Computed values

Compound	Symmetry	Case	Functional	Surface energy γ [J m-2]
(100) Y3Ir surface	Pnma	top layer 2 Y, then Ir	DFT-r2SCAN	1.15
(100) Pt2ZrIn surface	Fm-3m	top layer half a plane of Pt, then ZrIn	DFT-r2SCAN	1.68
(010) TaNbO5 surface	Cc	top layer 2 O, then O	DFT-r2SCAN	0.63
(010) RuAsTe surface	P21/c	top layer As, then Te	DFT-r2SCAN	1.12
In4Te3	Pnnm	(010) surface, ending in Te over In, In and Te	r2SCAN+rVV10	0.38
(101) ThNi2Si2 surface	I4/mmm	top layer half a plane of Th, then Ni	DFT-r2SCAN	1.94
(101) YPdSn surface	Pnma	top layer Y, then YPdSn	DFT-r2SCAN	1.07
(010) LiZnPO4·H2O surface	Pna21	top layer LiO2H, then Zn	DFT-r2SCAN	0.50
Mg5Ga2 (pentamagnesium digallide)	Ibam	(010) face, top layer half a plane of Mg, then Mg and Ga	DFT-r2SCAN	0.87
(11-1) MgGa2F6 surface	C2/c	top layer half a plane of Ga2F2, then Ga	DFT-r2SCAN	0.44
(100) Sr3In5 surface	Cmcm	top layer Sr3In5, then Sr3In5	DFT-r2SCAN	0.74
(100) La4O4Se2S surface	Amm2	top layer half a plane of LaO, then Se	DFT-r2SCAN	0.88
(001) U2O2Te surface	I4/mmm	top layer half a plane of Te, then U	DFT-r2SCAN	0.68
(111) MnGaGe surface	P4/nmm	top layer GaGe, then 2 Mn	DFT-r2SCAN	0.93
(101) SrCu2As2 surface	I4/mmm	top layer As, then Cu	DFT-r2SCAN	0.66
CdPo	F-43m	(110) surface, ending in CdPo over CdPo	r2SCAN+rVV10	0.31
(111) MgWRu2 surface	Fm-3m	top layer half a plane of Mg, then Ru	DFT-r2SCAN	2.97
(011) AgZnNiF6 surface	C2/c	top layer F, then 2 F	r2SCAN+U	0.48
(100) BaAg2O2 surface	I41/amd	top layer half a plane of Ag, then BaAgO2	DFT-r2SCAN	0.58
(10-10) BaZn3(BO3)2F2 surface	P-3	top layer ZnF (out of ZnBF), then O, B (out of ZnBF) and O	DFT-r2SCAN	1.06
(01-12) CaCrF6 surface	R-3	top layer F, then 2 F	r2SCAN+U	0.31
Ge3O4	Pbam	(100) surface, ending in GeO over O	DFT-r2SCAN	0.43
(110) Hg2CdSe2S surface	Cmc21	top layer HgCdSeS, then Hg2Se2	r2SCAN+rVV10	0.37
(110) Cr2Al surface	I4/mmm	top layer Cr2Al, then Cr2Al	DFT-r2SCAN	2.02